amorphous gallium-zinc oxide (1:1 Ga:Zn), O atom (bonded to 1 Ga and 2 Zn; 3.87 Å from the defect) at interstitial H (charge -1; as a hydroxyl; nearest metals Ga at 2.4 Å, Zn at 2.5 Å, Zn at 2.5 Å, Ga at 2.8 Å and Ga at 3.0 Å) by LAK on r2SCAN geometries (remark: such values missed their lab check; a learned potential made the glass; metals trap two of the electrons) -> quadrupole coupling C_Q of ¹⁷O 4.91 MHz
amorphous InGaZnO_x (In/Ga/Zn molar ratio 3/2/1), O atom (bonded to 3 In and 1 Zn; to 2 In and 1 Zn without the defect; 2.62 Å from the defect) at an O vacancy with one H 2.9 Å away (charge -1; as H on metal; the missing O was bonded to 1 In, 1 Ga and 2 Zn; the metals nearest to the vacant site are Ga at 1.7 Å, In at 1.9 Å, Zn at 2.2 Å, Zn at 2.3 Å and In at 3.6 Å) by LAK on r2SCAN geometries (remark: such values missed their lab check; a learned potential made the glass; it may ionize in a larger cell; metals trap two of the electrons, and in HSE06 such forms are almost never as stable as charge +1; the sign means little, as η is near 1) -> quadrupole coupling C_Q of ¹⁷O -1.72 MHz
amorphous InGaZnO_x (In/Ga/Zn molar ratio 2/3/1), O atom (bonded to 2 In and 1 Ga; 3.92 Å from the defect) at interstitial H (charge -1; as H on metal; nearest metals In at 1.9 Å, In at 2.0 Å, Ga at 2.7 Å, In at 3.1 Å and Zn at 3.2 Å) by r2SCAN meta-GGA (remark: such values missed their lab check; a learned potential made the glass; usually not the lowest form at this charge; includes a lasting rearrangement of the glass) -> quadrupole coupling C_Q of ¹⁷O 4.86 MHz, field-gradient asymmetry η 0.22
amorphous indium-zinc oxide (1:5 In:Zn), O atom (bonded to 1 In and 3 Zn; to 1 In and 2 Zn without the defect; 2.71 Å from the defect) at interstitial H (charge +1; as a hydroxyl; nearest metals Zn at 2.2 Å, Zn at 2.4 Å, Zn at 2.6 Å, Zn at 2.7 Å and In at 2.8 Å) by LAK on r2SCAN geometries (remark: such values missed their lab check; a learned potential made the glass) -> quadrupole coupling C_Q of ¹⁷O 2.34 MHz
amorphous InGaZnO_x (In/Ga/Zn molar ratio 1/3/2), O atom (bonded to 1 In and 2 Zn; 3.24 Å from the defect) at interstitial H (charge +1; as a hydroxyl; nearest metals Zn at 2.4 Å, In at 2.5 Å, Zn at 2.6 Å, Ga at 2.8 Å and Zn at 3.5 Å) by LAK on r2SCAN geometries (remark: such values missed their lab check; a learned potential made the glass; the sign means little, as η is near 1) -> quadrupole coupling C_Q of ¹⁷O -2.59 MHz
amorphous Ga2O3, O atom (neighbours Ga at 1.92 Å (which has 4 O), Ga at 2.00 Å (4 O), Ga at 2.01 Å (5 O), Ga at 2.34 Å (5 O); 2.07 Å from the defect) at an O vacancy (charge +2; the missing O was bonded to 3 Ga; nearest metals Ga at 1.7 Å, Ga at 2.1 Å, Ga at 2.8 Å, Ga at 3.1 Å and Ga at 3.6 Å) by LAK on r2SCAN geometries (remark: such values missed their lab check; a learned potential made the glass; includes a lasting rearrangement of the glass) -> quadrupole coupling C_Q of ¹⁷O -4.12 MHz, field-gradient asymmetry η 0.74
amorphous InGaZnO_x (In/Ga/Zn molar ratio 3/1/1), O atom (bonded to 1 In and 3 Ga; 2.90 Å from the defect) at interstitial H (charge +1; as a hydroxyl; nearest metals Ga at 2.4 Å, In at 2.6 Å, Ga at 2.6 Å, In at 2.9 Å and In at 2.9 Å) by HSE06 on r2SCAN geometries (remark: such values missed their lab check; a learned potential made the glass) -> quadrupole coupling C_Q of ¹⁷O 2.97 MHz
amorphous gallium-zinc oxide (5:1 Ga:Zn), O atom (bonded to 3 Ga and 1 Zn; to 2 Ga and 1 Zn without the defect; 2.84 Å from the defect) at interstitial H (charge -1; as H on metal; nearest metals Ga at 1.5 Å, Zn at 2.0 Å, Ga at 3.0 Å, Ga at 3.3 Å and Ga at 3.3 Å) by HSE06 on r2SCAN geometries (remark: such values missed their lab check; a learned potential made the glass; usually not the lowest form at this charge; includes a lasting rearrangement of the glass) -> quadrupole coupling C_Q of ¹⁷O 3.61 MHz
amorphous InGaZnO_x (In/Ga/Zn molar ratio 4/1/1), O atom (bonded to 3 In; 2.61 Å from the defect) at an O vacancy with one H 2.5 Å away (charge -1; as H on metal; the missing O was bonded to 4 In; the metals nearest to the vacant site are In at 1.9 Å, In at 2.0 Å, In at 2.0 Å, In at 2.4 Å and In at 3.7 Å) by LAK on r2SCAN geometries (remark: such values missed their lab check; a learned potential made the glass; the structure isn't a minimum in HSE06; it may ionize in a larger cell; metals trap two of the electrons, and in HSE06 such forms are almost never as stable as charge +1; includes a lasting rearrangement of the glass; the sign means little, as η is near 1) -> quadrupole coupling C_Q of ¹⁷O 4.12 MHz
amorphous indium-zinc oxide (5:1 In:Zn), O atom (bonded to 4 In; 2.93 Å from the defect) at an O vacancy holding one H (charge +1; as H on metal; the missing O was bonded to 3 In; nearest metals In at 2.1 Å, In at 2.3 Å, In at 2.4 Å, Zn at 3.1 Å and In at 3.8 Å) by LAK on r2SCAN geometries (remark: such values missed their lab check; a learned potential made the glass) -> quadrupole coupling C_Q of ¹⁷O 3.18 MHz
amorphous indium-zinc oxide (2:1 In:Zn), O atom (bonded to 2 In and 2 Zn; 3.02 Å from the defect) at two interstitial H from a split H2 (charge 0; as one H on metal and a hydroxyl; the metals nearest to either H are Zn at 1.6 Å, Zn at 2.4 Å, In at 2.5 Å, Zn at 2.6 Å and In at 2.7 Å) by HSE06 on r2SCAN geometries (remark: such values missed their lab check; a learned potential made the glass) -> quadrupole coupling C_Q of ¹⁷O -2.13 MHz
amorphous indium-gallium oxide (1:5 In:Ga), O atom (bonded to 3 Ga; 2.83 Å from the defect) at an O vacancy with one H 2.9 Å away (charge -1; as H on metal; the missing O was bonded to 4 Ga; the metals nearest to the vacant site are Ga at 1.4 Å, Ga at 1.5 Å, Ga at 2.4 Å, Ga at 3.5 Å and Ga at 3.8 Å) by LAK on r2SCAN geometries (remark: such values missed their lab check; a learned potential made the glass; metals trap two of the electrons, and in HSE06 such forms are almost never as stable as charge +1) -> quadrupole coupling C_Q of ¹⁷O 5.34 MHz
amorphous indium-gallium oxide (1:2 In:Ga), O atom (bonded to 3 Ga at 1.88 to 1.91 Å), defect-free, quenched sample 4 by r2SCAN meta-GGA (remark: such values missed their lab check; a learned potential made the glass) -> quadrupole coupling C_Q of ¹⁷O 6.18 MHz, field-gradient asymmetry η 0.25
amorphous InGaZnO_x (In/Ga/Zn molar ratio 1/2/1), O atom (bonded to 3 Ga; 2.48 Å from the defect) at an O vacancy holding one H (charge -1; as H on metal; the missing O was bonded to 1 In, 1 Ga and 1 Zn; nearest metals Ga at 1.8 Å, Zn at 2.1 Å, In at 2.6 Å, Zn at 3.0 Å and Ga at 3.2 Å) by r2SCAN meta-GGA (remark: such values missed their lab check; a learned potential made the glass; it may ionize in a larger cell; metals trap two of the electrons, and in HSE06 such forms are almost never as stable as charge +1) -> quadrupole coupling C_Q of ¹⁷O 5.83 MHz, field-gradient asymmetry η 0.58
amorphous InGaZnO_x (In/Ga/Zn molar ratio 1/1/4), O atom (bonded to 4 Zn; 2.88 Å from the defect) at an O vacancy holding one H (charge +1; as H on metal; the missing O was bonded to 2 Ga and 2 Zn; nearest metals Ga at 1.8 Å, Ga at 1.9 Å, Zn at 2.5 Å, Zn at 2.7 Å and Zn at 3.3 Å) by r2SCAN meta-GGA (remark: such values missed their lab check; a learned potential made the glass; includes a lasting rearrangement of the glass; the sign means little, as η is near 1) -> quadrupole coupling C_Q of ¹⁷O -2.07 MHz, field-gradient asymmetry η 0.99
amorphous gallium-zinc oxide (2:1 Ga:Zn), O atom (neighbours Ga at 1.81 Å (which has 4 O), Ga at 1.87 Å (4 O), Ga at 1.95 Å (5 O); 3.78 Å from the defect) at an O vacancy holding one H (charge -1; as H on metal; the missing O was bonded to 2 Ga and 1 Zn; nearest metals Zn at 1.8 Å, Ga at 1.8 Å, Ga at 2.4 Å, Ga at 3.0 Å and Ga at 3.2 Å) by LAK on r2SCAN geometries (remark: such values missed their lab check; a learned potential made the glass; it may ionize in a larger cell; metals trap two of the electrons) -> quadrupole coupling C_Q of ¹⁷O 4.35 MHz, field-gradient asymmetry η 0.69
amorphous In-Ga-Zn oxide (In:Ga:Zn = 2:1:1), O atom (bonded to 3 In and 1 Ga; 3.90 Å from the defect) at interstitial H (charge -1; as a hydroxyl; nearest metals Ga at 2.4 Å, In at 2.5 Å, Ga at 2.7 Å, Zn at 2.7 Å and In at 2.7 Å) by r2SCAN meta-GGA (remark: such values missed their lab check; a learned potential made the glass; metals trap two of the electrons, and in HSE06 such forms are almost never as stable as charge +1; includes a lasting rearrangement of the glass) -> quadrupole coupling C_Q of ¹⁷O 1.46 MHz, field-gradient asymmetry η 0.46
amorphous InGaZnO_x (In/Ga/Zn molar ratio 2/1/3), O atom (bonded to 2 In and 2 Zn at 1.95 to 2.16 Å), defect-free, quenched sample 4 by r2SCAN meta-GGA (remark: such values missed their lab check; a learned potential made the glass) -> quadrupole coupling C_Q of ¹⁷O -2.04 MHz, field-gradient asymmetry η 0.83
amorphous indium-zinc oxide (1:3 In:Zn), O atom (bonded to 4 Zn at 1.88 to 2.00 Å), defect-free, quenched sample 6 by HSE06 on r2SCAN geometries (remark: such values missed their lab check; a learned potential made the glass) -> quadrupole coupling C_Q of ¹⁷O 1.69 MHz
amorphous InGaZnO_x (In/Ga/Zn molar ratio 10/1/1), O atom (neighbours In at 2.12 Å (which has 5 O), Ga at 2.12 Å (5 O), In at 2.24 Å (5 O), In at 2.29 Å (6 O); 2.77 Å from the defect) at interstitial H (charge -1; as H on metal; nearest metals In at 1.8 Å, In at 2.6 Å, In at 2.9 Å, In at 3.0 Å and In at 3.1 Å) by LAK on r2SCAN geometries (remark: such values missed their lab check; a learned potential made the glass; the structure isn't a minimum in HSE06; usually not the lowest form at this charge) -> quadrupole coupling C_Q of ¹⁷O 1.18 MHz, field-gradient asymmetry η 0.40
amorphous indium-gallium oxide (1:1 In:Ga), O atom (bonded to 1 In and 2 Ga; 2.63 Å from the defect) at interstitial H (charge -1; as H on metal; nearest metals In at 1.7 Å, Ga at 2.7 Å, In at 2.8 Å, Ga at 2.8 Å and Ga at 3.4 Å) by r2SCAN meta-GGA (remark: such values missed their lab check; a learned potential made the glass; usually not the lowest form at this charge) -> quadrupole coupling C_Q of ¹⁷O 4.49 MHz, field-gradient asymmetry η 0.76
amorphous InGaZnO_x (In/Ga/Zn molar ratio 5/1/6), O atom (bonded to 1 In and 3 Zn; 3.40 Å from the defect) at an O vacancy holding two H (charge +2; as one H on metal and a hydroxyl; the missing O was bonded to 1 In and 2 Zn; nearest metals Zn at 1.9 Å, Zn at 2.0 Å, In at 2.2 Å, Zn at 2.7 Å and Zn at 3.1 Å) by LAK on r2SCAN geometries (remark: such values missed their lab check; a learned potential made the glass) -> quadrupole coupling C_Q of ¹⁷O 1.95 MHz
amorphous InGaZnO_x (In/Ga/Zn molar ratio 1/4/1), O atom (bonded to 1 In and 2 Ga; 2.87 Å from the defect) at an O vacancy holding two H (charge 0; as two H on metals; the missing O was bonded to 3 Ga; nearest metals Ga at 2.1 Å, Ga at 2.3 Å, Ga at 2.9 Å, Zn at 3.0 Å and Ga at 3.2 Å) by HSE06 on r2SCAN geometries (remark: such values missed their lab check; a learned potential made the glass; includes a lasting rearrangement of the glass; the sign means little, as η is near 1) -> quadrupole coupling C_Q of ¹⁷O -5.84 MHz
amorphous Ga-Zn oxide (Ga:Zn = 1:2), O atom (bonded to 1 Ga and 2 Zn at 1.84 to 1.89 Å), defect-free, quenched sample 7 by HSE06 on r2SCAN geometries (remark: such values missed their lab check; a learned potential made the glass) -> quadrupole coupling C_Q of ¹⁷O 4.75 MHz